| Formula | Symmetry | System | Theory | Theoretical band gap [eV] |
|---|---|---|---|---|
| La2NiY (110) surface | Pnma, no. 62 | slab thickness = 8.6 Å | r2SCAN meta-GGA | 0.00 |